| formula | symmetry | system | method | work function [eV] |
|---|---|---|---|---|
| Co2AlSi | P4/mmm | (110) surface, 7.6 Å film | r²SCAN | 5.0 |